DFT results

HISS + one-dimensional multiphonon theory with HSE06 coupling gives an Al dopant on a C site in 4H-silicon carbide (P63mc, hexagonal) (at a hexagonal (h) C lattice site, total spin moment 1 μB in the 0 charge state and 0 μB in the -1 charge state, a metastable rather than ground state in the -1 charge state) (remark: the same atoms are lower as another defect; other routes probably dominate; such values missed their lab check badly, and real capture can be far faster) a direct multiphonon electron capture cross-section at 300 K, charge state 0 of 6.8e-21 cm².